Computed values

We ran r2SCAN meta-GGA on Bi on Al's site in NbAl3 [I4/mmm] (the lowest of the inequivalent sites) and found that its local magnetic moment on Bi is 0 Bohr magnetons, its relaxation volume ΔV_rel is 10.8 Å^3, its closest Bi-Al contact is 2.84 Å and its closest Bi-Nb contact is 2.90 Å.